With HSE06, we obtain for SrLa2SnO6 (R3) (at 4 GPa) a computed smallest direct gap of 5.669 eV.
With HSE06, we obtain for LaLuO3 (P6_3/mmc) (same cell size and shape as LaScO3) a computed smallest direct gap of 4.959 eV. As measured, unstrained LaLuO3 (perovskite, Pnma) has an optical gap of 5.6 eV.
With HSE06, we obtain for HfSn2PtS8 (C2/m) (ε_biax = +3% in the (100) plane, all other strains zero) a computed smallest direct gap of 1.739 eV, an energy relative to the unstrained cell of 12.00 meV/atom and a mean in-plane stress, positive in tension of 2.656 GPa.
Calculations on SrCO3 (R3m) ([1-100] axis strained uniaxially by +1%) with HSE12s yield a computed smallest direct gap of 6.913 eV, an energy relative to the unstrained cell of 0.477 meV/atom and a uniaxial stress, positive in tension of 1.182 GPa.